Calculated properties

rSCAN run on InGaAlN3 (space group P3m1), at p = 10 GPa finished: calculated electronic band gap = 1.38 eV
PET-MAD-S 1.6 (machine-learned potential) run on CdZn4S4Te (space group R3m) finished: bulk elastic modulus = 64 GPa
r2SCAN run on TaNbMn (space group Imma) finished: ρ_calc = 11.24 g cm⁻³, mean NN distance = 2.706 Å, lattice parameter a = 5.177 Å, lattice parameter b = 5.215 Å, c-axis length = 7.196 Å, average distance from the Nb site to its 6 nearest neighbors = 2.583 Å
r2SCAN run on PbCO2Cl (space group C2/m) finished: calculated electronic band gap = 3.27 eV
vdW-DF run on AgAuSe2 (space group C2/m), on the lattice of AgAuS2 (remark: doubtful: it relaxed to a cell whose proportions differ from the given one's by over 8%) finished: lowest zone-center optical phonon frequency (negative if imaginary) = 49.21 cm-1
M08-HX run on ScGaAl2N4 (space group P4mm), at 4 GPa finished: calculated E_g^dir = 4.668 eV
optPBE-vdW run on Ca2InSbO6 (space group C2/m), biaxial ε_∥ = -1.6%, (100) plane finished: strain energy E_s = 6.120 meV per atom, mean in-plane stress σ_∥ (positive = tensile) = -4.524 GPa
DD-PBE0 run on CdZn2SeTe2 (space group P2), uniaxial strain ε = +2.4% along [010] finished: calculated E_g^dir = 0.839 eV
MS-B86bl run on La2PtNiN (space group P4/mmm) finished: enthalpy of formation = -0.85 eV/atom
GW (G0W0 from r²SCAN) run on KRb3Ge2As4 (space group Cm) finished: calculated electronic band gap = 1.91 eV
MACE-MPA-0 (machine-learned potential) run on Sc3NiAl3Si2 (space group P-62m) (remark: without LO-TO splitting) finished: ω_max(Γ) = 336 cm-1
PBEsol run on Ti2Pd2GeSi (space group R3m) finished: enthalpy of formation = -0.69 eV/atom